Computed values

r²SCAN+rVV10 predicts that the (110) surface plane of C8H8BF2LiN2O4 [P2_1/m] (top layer F, then H (out of CH2), BO (out of BOF), F (out of NF), C, H, COH (out of COH3), CO (out of COH) and C2H, from the bulk band edges) has an electron affinity of 3.77 eV.
r²SCAN predicts that the (101) surface plane of tetragonal Sr2ZnMoO6 (top layer a half layer of Zn, then O, from the bulk band edges) has an electron affinity of 2.70 eV.
r²SCAN predicts that the (111) surface plane of half-Heusler TmNiBi (top layer Tm, then Ni, from the bulk band edges) (remark: 4f levels left out) has an electron affinity of 2.90 eV.
HSE06 predicts that the (110) surface of Ho2ZnS4 [Pnma] (ending in 2 S over ZnS2, from the bulk band edges) (remark: 4f levels left out) has an electron affinity of 3.75 eV.
r²SCAN+rVV10 predicts that the (010) surface plane of VSe4 [C2/c] (top layer Se, then 2 Se, from the bulk band edges) has an electron affinity of 4.07 eV.
HSE06 predicts that the (11-20) surface plane of YBi2ScO6 [R3] (top layer O, then O and O, from the bulk band edges) has an electron affinity of 2.73 eV.
r²SCAN predicts that the (10-10) surface of Ba5Nb4O15 [P-3m1] (ending in half a plane of O over Ba2NbO2, from the bulk band edges) has an electron affinity of 2.44 eV.
r²SCAN+rVV10 gives the (110) surface plane of BaGeSiS4 [P2_1/m] (top layer S, then S and BaGe, from the bulk band edges) an electron affinity of 3.19 eV.
r²SCAN gives the (001) surface plane of BaSr3Ti4O12 [P4/mmm] (top layer BaO, then TiO2, from the bulk band edges) an electron affinity of 0.78 eV.
HSE06 predicts that the (010) surface plane of wadsleyite (magnesium orthosilicate) (top layer a half layer of Mg, then O, from the bulk band edges) has an electron affinity of 0.06 eV.
HSE06 gives the (100) surface of MgCd2S3 [Cmc21] (ending in CdS over MgS, from the bulk band edges) an electron affinity of 4.10 eV.
r²SCAN+rVV10 predicts that the (0001) surface plane of Nd2TeS2 [P-3m1] (top layer S, then Nd, from the bulk band edges) (remark: 4f levels left out) has an electron affinity of 4.05 eV.
r²SCAN+rVV10 gives the (12-1) surface plane of K3CeP2S8 [P2_1/c] (top layer K4S2, then K2Ce2S10, from the bulk band edges) an electron affinity of 3.09 eV.
r²SCAN gives the (01-15) surface plane of rhombohedral aluminum carbide (top layer Al, then Al and C, from the bulk band edges) an electron affinity of 2.19 eV.
HSE06 gives the (110) surface plane of Ba2CaSeO6 [Fm-3m] (top layer 2 O, then Ba2CaSeO2, from the bulk band edges) an electron affinity of 2.43 eV.
HSE06 gives the (001) surface of Sr2Ni(SeO3)3 [P-1] (ending in O over Se, O, O and O, from the bulk band edges) an electron affinity of 3.04 eV.
r²SCAN+U+rVV10 gives the (11-20) surface plane of cesium nickel chloride (CsNiCl3) [P6_3/mmc] (top layer a half layer of CsNiCl, then Cl, from the bulk band edges) an electron affinity of 2.75 eV.
r²SCAN gives the (20-1) surface plane of Cr2VS4 [C2/m] (top layer S, then Cr, from the bulk band edges) an electron affinity of 4.60 eV.
HSE06 gives the (01-12) surface plane of calcite-type iron borate (top layer a half layer of BO, then O, from the bulk band edges) an electron affinity of 5.39 eV.
HSE06 gives the (010) surface of ZnBe2S3 [Fdd2] (ending in ZnBeS2 over S, from the bulk band edges) an electron affinity of 2.73 eV.
HSE06 predicts that the (010) surface plane of gallium(III) sulfide (Ga2S3) [Imm2] (top layer GaS, then S, from the bulk band edges) has an electron affinity of 4.22 eV.
r²SCAN predicts that the (010) surface plane of Sr2ZrO4 [Pbam] (top layer SrO, then O, from the bulk band edges) has an electron affinity of 0.35 eV.
r²SCAN gives the (100) surface plane of EuCuTeF [P4/nmm] (top layer EuCuTeF, then EuCuTeF, from the bulk band edges) an electron affinity of 1.90 eV.
r²SCAN+rVV10 predicts that the (001) surface plane of KSn2Br5 [I4/mcm] (top layer a half layer of K, then 2 Br, from the bulk band edges) has an electron affinity of 2.77 eV.
HSE06 gives the (10-11) surface plane of CaIr2P2 [P3_221] (top layer Ir, then P, from the bulk band edges) an electron affinity of 3.94 eV.
HSE06 gives the (100) surface plane of CuTe2I [P2_1/c] (top layer I, then Cu, from the bulk band edges) an electron affinity of 4.82 eV.
HSE06 gives the (010) surface plane of monoclinic cobalt diarsenide (top layer As, then Co, from the bulk band edges) an electron affinity of 5.12 eV.
r²SCAN predicts that the (100) surface of Mg2Zn3SeS4 [I-4m2] (ending in Mg2Zn3SeS4 over Mg2Zn3SeS4, from the bulk band edges) has an electron affinity of 3.49 eV.
HSE06 gives the (100) surface plane of lithium yttrium tungstate (LiYW2O8) [P2/c] (top layer a half layer of Li, then O, from the bulk band edges) an electron affinity of 3.22 eV.
r²SCAN gives the (101) surface plane of Hf3Ni4Sb4 [I-42m] (top layer Sb, then Ni, from the bulk band edges) an electron affinity of 4.09 eV.
r²SCAN predicts that the (211) surface plane of YMoB4 [Pbam] (top layer YMoB4, then YMoB4, from the bulk band edges) has an electron affinity of 3.85 eV.
r²SCAN gives the (101) surface of BaGe2 [Pnma] (ending in 2 Ge over Ba, from the bulk band edges) an electron affinity of 3.16 eV.